DFT results

tetragonal In₄GaP₅ in I4̄ by DFT (r2SCAN) => effective mass of electrons 0.08 m0